Computed values

An N atom (bonded to 2 C and Hf; one of 2 alike) of intact adsorbed Hf(NMe2)4 on pristine (10-10) facet of β-phase Si3N4 (surface coverage 0.76 nm⁻²) was studied in r2SCAN+rVV10 (remark: at best metastable, as a reacted form is lower; a bond of the surface opens), where its shortest bond length N-C equals 1.44 Å, its longest bond length N-C equals 1.45 Å, its bond length N-Hf equals 1.96 Å and its height above the adsorbate-free surface's top heavy atom equals 3.1 Å.
An O atom (bonded to 2 In and 1 Ga; 3.06 Å from the defect) at an O vacancy (charge 0; the missing O was bonded to 3 In and 1 Ga; nearest metals Ga at 1.6 Å, In at 2.0 Å, In at 2.6 Å, In at 2.6 Å and In at 3.6 Å) in amorphous In-Ga-Zn oxide (In:Ga:Zn = 3:2:1) was studied in r2SCAN (remark: not checked against measurements; a learned potential made the glass; with the core hole its sign may differ), where its initial-state O 1s binding-energy shift (relative to its element's mean in the defect-free film) equals -0.65 eV and its initial-state O 1s binding-energy shift (relative to the same atom without the defect) equals -0.25 eV.
The reaction Si-H* + SiH2(NHtBu)2 → Si-SiH2(NHtBu)* + tBuNH2 (ligand exchange on a hydrogen-ended surface) on H-terminated Si(100)-(2×1) with one H per dimer atom (slab area 1.18 nm² per cell) was studied in rev-vdW-DF2//r2SCAN+rVV10 (remark: not checked against measurements; a lower path may exist; crowded by its periodic images; the saddle may be that of another motion), where its activation barrier (from the adsorbed state) equals 1.18 eV, its transition-state energy (relative to the separated reactants) equals 0.58 eV, its reverse barrier (from an intermediate) equals 0.80 eV and its overall barrier (largest rise from any state to a later one, desorption included) equals 1.18 eV.
Within r2SCAN, P on S's site at the Zn core of the 30° Shockley partial in ZnS (space group F-43m) (Burgers vector 1/6⟨112⟩, line along ⟨110⟩, glide plane (111), core structure: glide set, unreconstructed, one defect per 15.2 Å of line) is found to have a distance from P to its nearest atom (at the core, charge -1) of 2.22 Å, a Löwdin charge of P (at the core, charge -1) of -1.48 e, a distance of its best site from the core's centre (charge -1) of 2.1 Å and an excess Voronoi volume of its best site in the clean core (charge -1) of 3.5 %.
Within PBE0-D3(BJ)//ωB97X-D3(BJ), the bimolecular gas-phase exchange Ti(CH3)2Br2 + Al(CH3)3 → Ti(CH3)3Br + Al(CH3)2Br (remark: not checked against measurements) is found to have a reaction enthalpy at 298 K of 19.5 kJ/mol.
The complex formed by an aluminum-for-hafnium substitution and a tantalum-for-hafnium substitution in monoclinic hafnium(IV) oxide (charge +1, spin 1/2, about C1 symmetry, nucleus: Al with 6 O at 1.84 to 2.10 Å, part of the defect, 2.08 Å from the atom with the most spin) was studied in r2SCAN on HSE06 geometries (remark: a lower, rearranged state exists), where its net spin on the atom (in its Voronoi cell) equals -0.008 electrons.
Within ωB97X-D3(BJ), the transition state for the gas-phase protolysis reaction GeCl3I + HI → GeCl2I2 + HCl (on the singlet potential energy surface) is found to have a magnitude of the imaginary frequency of 538 cm-1 and a total Hirshfeld charge on the first reactant's atoms of 0.03 e.
a Si vacancy with added 4 H near the interface of Si4O5N2 on Si(001) (1.0 Å into the Si from interface 1) was studied in r2SCAN (remark: one site in one model; one charge is only metastable; the defect moves or rebonds away from this site; the same calculation in HSE06 missed its lab check), where its transition level above valence band of Si (+1/0) equals -1.11 eV.